* LiAgSn2Te3 (R3m): r2SCAN+rVV10 total magnetic moment per atom 0.00 μB/atom
* InS (C2/m, #12): rev-vdW-DF2 total magnetic moment per atom 0.00 μB/atom
* RbGeH₃ (P2₁/m, #11): r²SCAN total magnetic moment per atom 0.00 μB/atom
* AlCrO₃ (R3̄, #148): r2SCAN+rVV10 total magnetic moment per atom 0.00 μB/atom
* chair graphane (CH): r2SCAN+rVV10 total magnetic moment per atom 0.00 μB/atom
* SbAsO₃ (R3m, #160): HSE06 total magnetic moment per atom 0.00 μB/atom
* CsRbCoH₅ (P2₁/m, #11): PBEsol total magnetic moment per atom 0.00 μB/atom
* CuCl₃ (P1̄, #2): r2SCAN+rVV10 total magnetic moment per atom 0.00 μB/atom
* Na₂PtTe (Cmcm, #63): r2SCAN+rVV10 total magnetic moment per atom 0.00 μB/atom
* TiGe2O6 (Cmmm): r²SCAN total magnetic moment per atom 0.00 μB/atom
* Sm₂CdGe₂ (P4/mbm, #127): r²SCAN (remark: 4f moments left out) total magnetic moment per atom 0.00 μB/atom
* In₂GeP₂ (R3m, #160): r²SCAN total magnetic moment per atom 0.00 μB/atom
* Y₂(C₂O₄)₃ (C2/m, #12): HSE06 total magnetic moment per atom 0.00 μB/atom
* Pb₄As₃ (R3̄m, #166): r2SCAN+rVV10 total magnetic moment per atom 0.00 μB/atom
* CaIrO3-type NaZnF₃: r²SCAN total magnetic moment per atom 0.00 μB/atom
* KZnSb (P4/nmm, #129): HSE06 total magnetic moment per atom 0.00 μB/atom
* ordered CuPSe₀.₅S₀.₅ (Cc, #9): r²SCAN total magnetic moment per atom 0.00 μB/atom
* NbSeBr (R3m): r2SCAN+D4 total magnetic moment per atom 0.00 μB/atom
* GeF₃ (P2₁/m, #11): PBE0 total magnetic moment per atom 0.00 μB/atom
* Ti₂Ir₂AlB₂ (Cmmm, #65): r²SCAN total magnetic moment per atom 0.00 μB/atom
* Nb₄CoSi (P4/mcc, #124): r²SCAN total magnetic moment per atom 0.00 μB/atom
* Li₂V₈Au₃H₇ (I4̄m2, #119): r²SCAN total magnetic moment per atom 0.00 μB/atom
* KH₄ClF₄ (P4/nbm, #125): r2SCAN+rVV10 total magnetic moment per atom 0.00 μB/atom
* AgCuWSe4 (I222): r2SCAN+D4 total magnetic moment per atom 0.00 μB/atom
* NaHg (Pm-3m): r²SCAN total magnetic moment per atom 0.00 μB/atom
* TiRuIrIn (R-3m): r²SCAN total magnetic moment per atom 0.00 μB/atom
* Li₄O(O₂) (C2/m, #12): r²SCAN total magnetic moment per atom 0.00 μB/atom
* CaAl₂O₄ (C2, #5): r²SCAN total magnetic moment per atom 0.00 μB/atom
* SrAuCd (Pnma, #62): r²SCAN total magnetic moment per atom 0.00 μB/atom
* Mg₃NCl₃ (Pm3̄m, #221): r2SCAN+rVV10 total magnetic moment per atom 0.00 μB/atom
* RbSrAu₂Sb₂ (P3̄m1, #164): r2SCAN+rVV10 total magnetic moment per atom 0.00 μB/atom
* LaIrSi (I4₁md, #109): PBE total magnetic moment per atom 0.00 μB/atom